Computed values

Within transition-state theory on r2SCAN+rVV10, the reaction Mo(C6H6)2 → C12H11Mo* + H* (by C-H scission, on the surface's metal atoms) at a full inhibitor layer of aniline (bound by aniline → C6H6N* + ½ H2; 4.5 per nm²), less one molecule per cell, on TiN(100) (clean surface) (supercell area 1.78 nm², p_gas = 10 Pa) (remark: not checked against measurements; other bonds change too; with estimated vibrations) is found to have an Arrhenius Ea of the reaction from the adsorbed state at 250 °C of 1.02 eV, a log10(A / s⁻¹) for the reaction from the adsorbed state at 250 °C of 12.7 and a log10 of the rate constant from the adsorbed state in s⁻¹ at 250 °C of 2.9.